Calculations on a Ga dopant on a C site in 3C-SiC (charge +2, 3 unpaired electrons, no free-carrier scattering, 1e20 defects/cm³) with HSE06 (partly with r2SCAN force constants) + T-matrix and Boltzmann transport (remark: the same calculation in r2SCAN missed its lab check on dopants that give free carriers; the defect's scattering is probably a little low; leaves out scattering by the defect's spin or reorientation; from a small supercell, whose images affect the defect strongly) yield a mean phonon-defect scattering rate (2 THz) of 0.76 ns⁻¹, a mean phonon-defect scattering rate (3 THz) of 10 ns⁻¹, a mean phonon-defect scattering rate (4 THz) of 570 ns⁻¹, a mean phonon-defect scattering rate (6 THz) of 55 ns⁻¹, a mean phonon-defect scattering rate (8 THz) of 130 ns⁻¹ and a mean phonon-defect scattering rate (12 THz) of 130 ns⁻¹.